According to r2SCAN, Fe3Co4Zn [P4/mmm] has a small-sphere absorption in water over the 400–700 nm range of 12 μm²/μm³ and a small-sphere absorption in water over the 700–1350 nm range of 5.1 μm²/μm³.
At the r2SCAN level, Sc2RuAg2 [I4/mmm] shows a small-sphere absorption in water over the 400–700 nm range of 17 μm²/μm³ and a small-sphere absorption in water over the 700–1350 nm range of 5.7 μm²/μm³.
According to r2SCAN, Sc5GaS4 [I4/m] has a small-sphere absorption in water over the 400–700 nm range of 25 μm²/μm³ and a small-sphere absorption in water over the 700–1350 nm range of 9.5 μm²/μm³.
According to r2SCAN, Ti8Si2C3N3 [P-3m1] has a small-sphere absorption in water over the 400–700 nm range of 17 μm²/μm³ and a small-sphere absorption in water over the 700–1350 nm range of 4.5 μm²/μm³.
According to r2SCAN, YVGe3 [P63/mmc] has a small-sphere absorption in water over the 400–700 nm range of 7.9 μm²/μm³ and a small-sphere absorption in water over the 700–1350 nm range of 2.5 μm²/μm³.
At the r2SCAN level, LaRh3Sn2 [P6/mmm] shows a small-sphere absorption in water over the 400–700 nm range of 20 μm²/μm³ and a small-sphere absorption in water over the 700–1350 nm range of 4.0 μm²/μm³.
According to r2SCAN, SrMg4Cu [Pmma] has a small-sphere absorption in water over the 400–700 nm range of 17 μm²/μm³ and a small-sphere absorption in water over the 700–1350 nm range of 4.1 μm²/μm³.
At the r2SCAN level, Y2Au3Ga [Pmm2] shows a small-sphere absorption in water over the 400–700 nm range of 26 μm²/μm³ and a small-sphere absorption in water over the 700–1350 nm range of 6.0 μm²/μm³.